Q: What does r2SCAN+rVV10 give for Ag1 As1 Ga2 Se2 (No. 119) (absolute temperature 300 K)?
A: The lattice thermal conductivity is 1.7 W/(m K), the isotopically pure lattice thermal conductivity is 1.8 W/(m K), the lattice thermal conductivity in 100 nm grains is 1.4 W/(m K), the lattice thermal diffusivity is 1.1 mm²/s, the isochoric heat capacity is 1.64 MJ/(m³ K) and the heat capacity weighted anharmonic linewidth percent of frequency is 3.9.

Q: What does r2SCAN+rVV10 give for Al1 Bi1 Cd1 Te1 (No. 160) (absolute temperature 300 K)?
A: The lattice thermal conductivity is 6.2 W/(m K), the isotopically pure lattice thermal conductivity is 6.2 W/(m K), the lattice thermal conductivity in 100 nm grains is 3.1 W/(m K), the lattice thermal diffusivity is 5.2 mm²/s, the isochoric heat capacity is 1.19 MJ/(m³ K) and the heat capacity weighted anharmonic linewidth percent of frequency is 1.1.

Q: What does r2SCAN+U give for B2 Ba1 Mn1 O6 (No. 148) (absolute temperature 300 K)?
A: The lattice thermal conductivity is 6.7 W/(m K), the isotopically pure lattice thermal conductivity is 6.7 W/(m K), the lattice thermal conductivity in 100 nm grains is 4.4 W/(m K), the lattice thermal diffusivity is 3.0 mm²/s, the isochoric heat capacity is 2.23 MJ/(m³ K) and the heat capacity weighted anharmonic linewidth percent of frequency is 1.6.

Q: What does r2SCAN+U give for Ni9 O10 Zn1 (No. 2) (absolute temperature 600 K)?
A: The lattice thermal conductivity (a) is 9.7 W/(m K), the lattice thermal conductivity (b) is 10 W/(m K) and the lattice thermal conductivity (c) is 9.2 W/(m K).

Task: estimate the r²SCAN result for O4 Sn1 W1 (No. 14) (absolute temperature 300 K).
Answer: lattice thermal conductivity (a) 1.3 W/(m K), lattice thermal conductivity (b) 2.0 W/(m K) and lattice thermal conductivity (c) 1.4 W/(m K)

Task: estimate the r2SCAN+U result for Al1 Cr2 Ga1 O6 (No. 146) (absolute temperature 600 K).
Answer: lattice thermal conductivity (a) 8.0 W/(m K), lattice thermal conductivity (b) 8.0 W/(m K) and lattice thermal conductivity (c) 8.5 W/(m K)

Q: What does r²SCAN give for In1 P1 S1 Zn1 (No. 160) (absolute temperature 600 K)?
A: The lattice thermal conductivity is 5.7 W/(m K), the isotopically pure lattice thermal conductivity is 5.7 W/(m K), the lattice thermal conductivity in 100 nm grains is 3.1 W/(m K), the lattice thermal diffusivity is 3.2 mm²/s, the isochoric heat capacity is 1.76 MJ/(m³ K) and the heat capacity weighted anharmonic linewidth percent of frequency is 4.6.

Q: What does r²SCAN give for A15 V3Rh (absolute temperature 600 K) (remark: metallic, and in good metals electrons carry most of the heat; by r2SCAN, their part is 32 W/(m K) at 300 K; the lattice part leaves out scattering by electrons, so may be too high)?
A: The lattice thermal conductivity is 27 W/(m K), the isotopically pure lattice thermal conductivity is 27 W/(m K), the lattice thermal conductivity in 100 nm grains is 19 W/(m K), the lattice thermal diffusivity is 9.1 mm²/s, the isochoric heat capacity is 3.02 MJ/(m³ K) and the heat capacity weighted anharmonic linewidth percent of frequency is 0.33.

Task: estimate the r2SCAN+rVV10 result for Hg2 Te3 Zn1 (No. 9) (absolute temperature 300 K).
Answer: lattice thermal conductivity 0.60 W/(m K), isotopically pure lattice thermal conductivity 0.60 W/(m K), lattice thermal conductivity in 100 nm grains 0.43 W/(m K), lattice thermal diffusivity 0.48 mm²/s, isochoric heat capacity 1.25 MJ/(m³ K) and heat capacity weighted anharmonic linewidth percent of frequency 6.3

Q: What does r²SCAN give for Ba2 Ca1 O6 U1 (No. 14) (absolute temperature 300 K)?
A: The lattice thermal conductivity is 1.5 W/(m K), the isotopically pure lattice thermal conductivity is 1.5 W/(m K), the lattice thermal conductivity in 100 nm grains is 1.3 W/(m K), the lattice thermal diffusivity is 0.70 mm²/s, the isochoric heat capacity is 2.15 MJ/(m³ K) and the heat capacity weighted anharmonic linewidth percent of frequency is 4.4.

Q: What does r²SCAN give for Cu1 In1 Mo2 O8 (No. 15) (absolute temperature 600 K)?
A: The lattice thermal conductivity is 1.9 W/(m K), the isotopically pure lattice thermal conductivity is 1.9 W/(m K), the lattice thermal conductivity in 100 nm grains is 1.8 W/(m K), the lattice thermal diffusivity is 0.57 mm²/s, the isochoric heat capacity is 3.34 MJ/(m³ K) and the heat capacity weighted anharmonic linewidth percent of frequency is 6.1.

Task: estimate the r²SCAN result for La1 Mn1 N2 (No. 59) (absolute temperature 300 K).
Answer: lattice thermal conductivity (a) 6.7 W/(m K), lattice thermal conductivity (b) 12 W/(m K) and lattice thermal conductivity (c) 6.2 W/(m K)